DFT (PBEsol) gives AuGaO2 (space group P6_3/mmc) (in the unit cell of AgGaO2) a calculated Eg of 0.0 eV.